First-principles data

[r2SCAN+rVV10] clean Ta(110), reaction Ni(CO)4 → Ni(CO)3* + CO* (dissociative adsorption), surface cell area 1.23 nm²: Bader charge of the reacting Ta atom at the transition state = 0.88 e, Bader charge of the reacting Ni atom at the transition state = 0.35 e, Bader charge of the reacting C atom at the transition state = -0.36 e